Computed values

crystal  symmetry  system  method  remark  result
Sr3MnTiO7  I4mm  -  r²SCAN+U  -  vibrational free energy (50 K) 58 meV/atom; vibrational free energy (100 K) 57 meV/atom; vibrational free energy (200 K) 47 meV/atom; vibrational free energy (298 K) 29 meV/atom; vibrational free energy (600 K) -64 meV/atom; vibrational free energy (1000 K) -244 meV/atom
LiYb2Cl5  C2/c  -  r²SCAN  -  mean phonon frequency (Li) 247 cm-1; mean phonon frequency (Yb) 73 cm-1; mean phonon frequency (Cl) 163 cm-1
Pb2(SeO4)F2  C2/c  -  r²SCAN  -  electronic permittivity 3.76; ionic permittivity 24.3; refractive index 1.94; birefringence 0.020; reflectance below the gap 0.102; electronic polarisability 15.6 Å³ per formula unit
Lu2TiO5  Cmcm, no. 63  electrons  r²SCAN + SOC  The electrons are so heavy that they may hop rather than move in bands, which the calculation assumes  highest power factor over relaxation time (300 K) 22 ×10¹⁰ W/(m K² s); highest power factor over relaxation time (600 K) 24 ×10¹⁰ W/(m K² s); highest power factor over relaxation time (900 K) 22 ×10¹⁰ W/(m K² s)